Simulation summary

Crystal; Space group; System; Functional; Remark; Acceptor transition level of the dopant relative to the valence-band maximum [eV]; Depth ΔE of the deepest defect level from the closer of E_c and E_v [eV]
SrAgSF; P4/nmm, #129; Na_Sr center; a hydrogen-like model (on r2SCAN+rVV10's band mass); a hydrogen-like estimate; 0.06; 0.06
TlB3O5; C2/c; N on O's site; r2SCAN, against HSE06's band edges; -; 1.96; 1.96
ZnBe3Se4; Pmn21, #31; Li_Be center; r2SCAN+rVV10, against HSE06's band edges; -; 0.46; 0.46
BN; F-43m, #216; C_N center; r2SCAN+rVV10, against HSE06's band edges; -; 1.29; 1.29
KLiMgTe2; P21/c, #14; Na_Mg center; r2SCAN, against HSE06's band edges; -; 0.69; 0.69
BPH; P-3m1; Si on P's site; r2SCAN+rVV10, against HSE06's band edges; -; 0.98; 0.98
BaO; P63/mmc; Cs on Ba's site; r2SCAN, against HSE06's band edges; -; 0.61; 0.61
CdAl4As2S4; C222, #21; Be_Al center; r2SCAN+rVV10, against HSE06's band edges; -; 0.72; 0.72